DFT results

Formula & Space group & Case & Functional & Lowest optical phonon at the zone centre (negative if imaginary) [cm⁻¹] \\
\hline
NiCuIn$_{4}$ & #123 & lattice fixed to that of NiAgIn$_{4}$ & PET-OMat-S (machine-learned potential) & 39.29 \\